DFT results

## La2BiO2 (space group I4/mmm), Re substituting for Bi, 1 in 5
HSE results
density of states within about 0.4 eV of the Fermi energy: 0.028 states/eV per atom
degree of spin polarisation around E_F: 22.20 %
net spin magnetisation per cell: 3 μB
maximum site-projected spin moment: 2.775 μB

## hexagonal Ni2Fe (space group P-62m)
HSE results
remark: doubtful: the cells may be in different spin or electronic states, so their differences needn't come from the stated change
density of states within about 0.4 eV of the Fermi energy: 0.344 states/eV per atom
degree of spin polarisation around E_F: -31.45 %
maximum site-projected spin moment: 3.312 μB